{"formula": "Ga3InP2Sb2", "sg": "No. 5", "xc": "PBEsol", "directionally averaged hole effective mass (harmonic mean) [m_e]": 0.087, "GH [GPa]": 35.90, "Young's modulus (Voigt–Reuss–Hill average) [GPa]": 90.42, "ν (Hill average)": 0.259, "empirical Vickers hardness estimate [GPa]": 5.422, "polycrystalline P-wave velocity [km s⁻¹]": 4.616}
{"formula": "Ta2CaO6", "sg": "No. 12", "xc": "r²SCAN+D3(BJ)-ATM", "remark": "doubtful", "directionally averaged hole effective mass (harmonic mean) [m_e]": 1.416}
{"formula": "PdCsBr3", "sg": "No. 15", "xc": "r²SCAN", "remark": "doubtful", "directionally averaged hole effective mass (harmonic mean) [m_e]": 3.398}
{"formula": "Sb4S2SeTe3", "sg": "No. 8", "xc": "GAM", "directionally averaged hole effective mass (harmonic mean) [m_e]": 0.287}
{"formula": "RbCsBr2F2", "sg": "No. 107", "xc": "r²SCAN", "remark": "doubtful", "directionally averaged hole effective mass (harmonic mean) [m_e]": 2.533}
{"formula": "W2S3Te", "sg": "No. 10", "xc": "LDA", "directionally averaged hole effective mass (harmonic mean) [m_e]": 0.936}
{"formula": "ZrS2I2", "sg": "No. 12", "xc": "rVV10", "remark": "doubtful: two programs disagree under rVV10", "directionally averaged hole effective mass (harmonic mean) [m_e]": 1.243}
{"formula": "Tl2CsH3F6", "sg": "No. 12", "xc": "PBEsol", "remark": "doubtful", "directionally averaged hole effective mass (harmonic mean) [m_e]": 2.656}